r2SCAN meta-GGA predicts that a (100)-oriented surface of tetragonal W4Mn (#87) (film 6.9 angstroms in thickness) has a γ_surf of 3.42 J/m^2.

SevenNet-0 (machine-learned potential) predicts that a (11-20)-oriented surface of rhombohedral FeCo3 (#166) (film 3.7 angstroms in thickness) has a γ_surf of 2.36 J/m^2.

DFT (PBEsol) predicts that a (11-20)-oriented surface of rhombohedral MgCdZn3Te5 (#160) (film 6.6 angstroms in thickness) has a γ_surf of 0.32 J/m^2.

DFT (PBEsol) gives the (001) surface of Sc2Ti2Sn2N (I4/mmm) (22.1 Å film) a γ_surf of 0.77 J/m^2.

HSE06 hybrid DFT gives the (010) surface of Ti2V3Si4 (P21/c) (6.4 Å film) (remark: doubtful: it includes the strain energy of another functional's geometry) a γ_surf of 2.74 J/m^2.

MACE-MPA-0 (machine-learned potential) predicts that a (100)-oriented surface of monoclinic Ga5Al7 (#12) (film 6.6 angstroms in thickness) has a γ_surf of 0.62 J/m^2.

r2SCAN meta-GGA gives a (010)-oriented surface of monoclinic La2PdIn2 (#12) (film 4.0 angstroms in thickness) a γ_surf of 0.94 J/m^2.

DFT (PBEsol) predicts that a (100)-oriented surface of tetragonal actinium oxybromide (#129) (film 4.3 angstroms in thickness) has a γ_surf of 0.50 J/m^2.